r2SCAN+rVV10 predicts that the removal of one surface atom as SiF4(g) on structurally rearranged fluorine-bearing amorphous SiO₂ with 4.1 oxygen atoms per square nanometer each replaced by 2 F (A = 1.45 nm² per surface cell) (remark: not checked against measurements; a rebuilt layer, which a real surface needn't reach; an upper bound; one patch of a glass that a learned potential made) has a removal energy (at the easiest site found, with any ligands taken from the surface) of 0.87 eV.
r2SCAN gives W on Ti's site in rock-salt TiN in Fm-3m (remark: not checked against measurements) an isotropic principal value of the elastic dipole (positive if it expands the crystal) of 2.0 eV.
PBEsol + non-self-consistent spin-orbit coupling on rescaled r2SCAN geometries gives an unsupported 1.08-nm-thick nanosheet with (010) faces, made of platinum silicide (PtSi) in Pnma (6-monolayer film, J ∥ [100], 300 K) (remark: not checked against measurements) a ballistic conductance per width (Fermi level shifted by -0.2 eV) of 5.11 G₀/nm, a ballistic conductance per width (Fermi level shifted by -0.1 eV) of 5.16 G₀/nm, a ballistic conductance per width (Fermi level shifted by +0.1 eV) of 5.64 G₀/nm and a ballistic conductance per width (Fermi level shifted by +0.2 eV) of 5.03 G₀/nm.
scalar-relativistic ωB97M-V predicts that the isolated neutral N–Sb diatomic system (zero of energy at infinitely separated atoms, lowest electronic state obtained) (remark: not checked against measurements) has an interaction energy (0.15 Å apart) of 11635.5 eV, an interaction energy (0.2 Å apart) of 6754.6 eV, an interaction energy (0.25 Å apart) of 4186.1 eV, an interaction energy (0.3 Å apart) of 2747.5 eV, an interaction energy (0.35 Å apart) of 1904.4 eV and an interaction energy (0.4 Å apart) of 1376.7 eV.
r2SCAN+rVV10 predicts that the copper (100) surface with a quarter of its top-layer atoms replaced by nickel (remark: the added element's arrangement is assumed) has a work function of 4.7 eV.
HSE06 ΔSCF on r2SCAN+rVV10 geometries gives an O atom (in C2H4O; bonded to C, and to 2 Al of the surface) of reacted MeCHO (bonded to the surface, from which H2O came loose) on amorphous Al2O3 with 7.2 OH per nm² (coverage 0.90 per nm²) (remark: one small patch, and a learned potential made the glass; the surface is metastable, as it has a lower form; other products may be lower) a core-level O 1s binding energy (from the vacuum level of the adsorbate-free surface, calibrated to one measured line) of 536.93 eV and a core-level O 1s binding-energy shift (relative to the substrate's own line) of 0.94 eV.
B2GP-PLYP-D3(BJ)//ωB97X-D3(BJ) predicts that the gas-phase dissociative ionization e⁻ + In(NMe2)3 → In(NMe2)2⁺ + NMe2 + 2 e⁻ (remark: not checked against measurements; a ground state's spin is unsure) has a thermochemical threshold energy at 0 K of 8.67 eV.
r2SCAN ΔSCF on r2SCAN+rVV10 geometries predicts that an F atom (bonded to Hf, and to Ru of the surface; one of 2 alike) of intact adsorbed HfF4 on Ru(0001)-p(2×2)-O (θ = 1/4, hcp sites) (surface concentration Γ = 0.99 nm⁻²) (remark: not checked against measurements) has a core-level F 1s binding-energy shift (relative to F bonded to Hf in gaseous HfF4, after adding the adsorbate-free surface's work function) of -3.36 eV, an initial-state part of the F 1s shift (relative to F bonded to Hf in gaseous HfF4, after adding the adsorbate-free surface's work function) of -0.44 eV and a final-state (screening) part of the F 1s shift (relative to F bonded to Hf in gaseous HfF4, after adding the adsorbate-free surface's work function) of -2.92 eV.
r2SCAN gives an O atom (bonded to 1 In, 1 Ga and 1 Zn; 3.73 Å from the defect) at an O vacancy holding one H (charge +1; as H on metal; the missing O was bonded to 3 In and 1 Ga; nearest metals Ga at 1.9 Å, In at 2.3 Å, In at 2.4 Å, In at 2.5 Å and In at 3.0 Å) in InGaZnO₄ in a low-density amorphous state at 5.53 g/cm³ (remark: such values missed their lab check; a learned potential made the glass) a quadrupole coupling C_Q of ¹⁷O of 5.55 MHz and a field-gradient asymmetry η of 0.73.
HSE06 on r2SCAN geometries gives a Ga atom (bonded to 5 O at 1.89 to 2.00 Å) in amorphous In-Ga-Zn oxide (In:Ga:Zn = 2:2:1) (defect-free, quenched sample 2) (remark: such values missed their lab check; a learned potential made the glass) a quadrupole coupling C_Q of ⁷¹Ga of 8.4 MHz.
PBEsol predicts that the surface step with line direction [11̄1] on the (110) plane of nickel monoaluminide (NiAl) in Pm3̄m (non-reconstructed (6 5 1̄) vicinal slab, 1 ML step height, 12.9 Å terrace width) has a lowering of the step energy by relaxation (per period) of 169 meV, a number of missing neighbours per period (within 2.98 Å, beyond the terraces') of 4, a step period of 4.96 Å and a step height of 2.02 Å.
HSE06 + one-dimensional multiphonon theory predicts that a Zn monovacancy in B4 zinc(II) oxide (overall spin moment 3 μB when the defect charge is +1, 2 μB when it is 0) (remark: depends on where the coupling is taken; such values missed their lab check badly, and real capture can be far faster) has a direct multiphonon capture cross-section at 300 K (hole capture at charge 0) of 3.7e-15 cm², a direct multiphonon capture cross-section at 150 K (hole capture at charge 0) of 4.9e-15 cm², a direct multiphonon capture cross-section at 450 K (hole capture at charge 0) of 3.2e-15 cm², a direct multiphonon capture coefficient at 300 K (hole capture at charge 0) of 3.3e-08 cm³/s and an activation energy of the capture cross-section near 300 K (hole capture at charge 0) of -0.01 eV.